Simulation summary

Task: estimate the r²SCAN+rVV10 result for C18H8F6N2 [P21/c].
Answer: C 2p electron count per atom (filled states) 2.5, occupied C 2p band centre relative to the VBM -4.78 eV, H 1s electron count per atom (filled states) 0.7, occupied H 1s band centre relative to the VBM -5.41 eV, N 2p electron count per atom (filled states) 3.5 and occupied N 2p band centre relative to the VBM -3.16 eV

Task: estimate the r2SCAN meta-GGA result for SnCuSbO$_{6}$ [P4$_{2}$nm].
Answer: Cu 3d electron count per atom (filled states) 8.9, occupied Cu 3d band centre relative to the VBM -3.65 eV, Sn 5s electron count per atom (filled states) 0.6, occupied Sn 5s band centre relative to the VBM -6.78 eV, Sn 5p electron count per atom (filled states) 0.9 and occupied Sn 5p band centre relative to the VBM -4.23 eV